Formula	Space group	Case	Method	Result
NiAl	Pm-3m	free-standing 0.86 nm diameter [110] nanowire, 20 atoms per repeat, as Al10Ni10, 300 K, current along the wire, by projection on atomic spheres	DFT-r2SCAN	share of the ballistic conductance (on the undercoordinated atoms) 80.0 %
AlIr	Pm-3m	isolated 0.45 nm thick (100) slab, 3-atomic-layer slab, Al termination on both surfaces, 300 K, current ∥ [010], atomic-sphere projection	DFT-r2SCAN	share of the ballistic conductance (layer 1 from the top, Al) 18.7 %; share of the ballistic conductance (layer 2 from the top, Ir) 62.6 %
NiSi2	Fm-3m	isolated 1.24 nm thick (111) slab, 12 atomic layers, Si termination top and bottom, bulk-truncated d12(Si–Ni) = 0.78 Å, ordered O adatoms (8 nm⁻²) on the top face only, 300 K, I ∥ [10-1], site-projected within atomic spheres	DFT-r2SCAN	share of the ballistic conductance (layer 6 from the top, Si) 4.1 %; share of the ballistic conductance (layer 7 from the top, Si) 4.3 %; share of the ballistic conductance (layer 8 from the top, Ni) 14.8 %; share of the ballistic conductance (layer 9 from the top, Si) 3.6 %; share of the ballistic conductance (layer 10 from the top, Si) 2.8 %; share of the ballistic conductance (layer 11 from the top, Ni) 17.6 %
NiSi	Pnma	isolated 0.77 nm thick (100) slab, 12 atomic layers, Si termination top and bottom, bulk-truncated d12(Si–Ni) = 0.87 Å, ordered H adatoms (5.4 nm⁻²) on the top face only, 300 K, I ∥ [010], site-projected within atomic spheres	DFT-r2SCAN	share of the ballistic conductance (layer 6 from the top, Ni) 12.1 %; share of the ballistic conductance (layer 7 from the top, Ni) 10.6 %; share of the ballistic conductance (layer 8 from the top, Si) 3.2 %; share of the ballistic conductance (layer 9 from the top, Si) 2.9 %; share of the ballistic conductance (layer 10 from the top, Ni) 16.2 %; share of the ballistic conductance (layer 11 from the top, Ni) 16.6 %